DFT results

[DFT (PBEsol)] Cu diffusion in the Rh bulk (remark: the same calculation in r2SCAN missed its lab check): migration energy of the substitutional copper–rhodium vacancy complex = 1.76 eV
[RPBE] lateral Cu diffusion within the coincidence-lattice interface of Rh(111) on N-terminated TiN(111), 16:13 heterointerface supercell, azimuthal angle 13.9°, misfit strain of -0.4% and -0.4% accommodated in TiN (remark: the same calculation in r2SCAN missed its lab check; an idealized interface): migration barrier of the Cu_Rh–V_Rh complex in the [-101] direction = 1.38 eV, migration barrier of the Cu_Rh–V_Rh complex in the [1-21] direction = 1.38 eV